Computed values

compound  space group  case  method  remark  result
Mn4P3  C2/m  at the lattice parameters of Mn4As3  r2SCAN meta-GGA  -  density of states N(E) averaged over approximately EF ± 0.4 eV 0.565 states/eV per atom; spin polarization ratio near the Fermi energy -12.87 %; highest spin magnetic moment among all atomic sites 4.103 Bohr magnetons
FePdZr2  P4/mmm  parallel spins  DFT-LDA  -  density of states N(E) averaged over approximately EF ± 0.4 eV 0.952 states/eV per atom; spin polarization ratio near the Fermi energy 9.77 %; highest spin magnetic moment among all atomic sites 0.687 Bohr magnetons
O4RuTi  C2/m  -  DFT-LDA  -  density of states N(E) averaged over approximately EF ± 0.4 eV 0.625 states/eV per atom; spin polarization ratio near the Fermi energy -19.47 %; highest spin magnetic moment among all atomic sites 1.126 Bohr magnetons
CHf4N2  P1  P1-ordered, unlike-pair fraction 25%  HSE06 hybrid DFT  -  density of states N(E) averaged over approximately EF ± 0.4 eV 0.233 states/eV per atom
Ti8NiHg3  P4/mmm  -  DFT-LDA  -  density of states N(E) averaged over approximately EF ± 0.4 eV 0.962 states/eV per atom
Al6CoCu3Ni2  Pm  +3% isotropic strain within the (001) plane  r2SCAN meta-GGA  -  density of states N(E) averaged over approximately EF ± 0.4 eV 0.276 states/eV per atom; spin polarization ratio near the Fermi energy -11.27 %; highest spin magnetic moment among all atomic sites 0.947 Bohr magnetons
Cu5Nb8Ru3  P4mm  -  DFT (PBEsol)  -  density of states N(E) averaged over approximately EF ± 0.4 eV 0.774 states/eV per atom; GH 52.95 GPa; Hill-averaged Young's modulus 146.3 GPa; C11 309.8 GPa; C12 141.8 GPa; C13 170.1 GPa
Al4CuMo10Ni  I-42m  -  DFT (PBEsol)  -  density of states N(E) averaged over approximately EF ± 0.4 eV 0.648 states/eV per atom
Hf2O8TiV  C222  -  r2SCAN meta-GGA  -  density of states N(E) averaged over approximately EF ± 0.4 eV 0.263 states/eV per atom; spin polarization ratio near the Fermi energy 99.49 %; highest spin magnetic moment among all atomic sites 1.014 Bohr magnetons
Hf3NbO8  P-4m2  -0.75% isotropic strain within the (001) plane  DFT-LDA  doubtful: the average over energy may be far from the value at the Fermi level itself, and can even change the other way  density of states N(E) averaged over approximately EF ± 0.4 eV 0.303 states/eV per atom
Fe2O9RuSr3  P-3m1  -0.5% isotropic strain within the (11-20) plane  r2SCAN meta-GGA  -  density of states N(E) averaged over approximately EF ± 0.4 eV 0.189 states/eV per atom; spin polarization ratio near the Fermi energy 6.39 %; highest spin magnetic moment among all atomic sites 3.553 Bohr magnetons; E(ε) − E(0) 0.656 meV atom⁻¹; avg. in-plane stress (+ = tension) -1.512 GPa
N3Ta2W  P3  -  vdW-DF-cx  -  density of states N(E) averaged over approximately EF ± 0.4 eV 0.430 states/eV per atom